Task: estimate the DD-PBE0 result for amorphous gallium tin oxide (Ga:Sn = 1:1 in atomic ratio) with interstitial hydrogen (site-averaged) (remark: a learned potential made the glass; not checked against measurements; some of its traps are shallow in r2SCAN, and may ionise in a larger cell).
Answer: E_rel of OH next to two trapped electrons (charge -1, hydride taken as zero) -1.12 eV